Within DFT (r2SCAN), ZnScGaO4 in Imma is found to have a highest phonon frequency of 689 cm-1, a highest longitudinal phonon frequency at gamma of 689 cm-1, a mean phonon frequency of 358 cm-1, a Debye temperature of the mean phonon frequency of 686 K, a widest phonon gap of 0 cm-1 and a zero point energy of 66.5 meV/atom.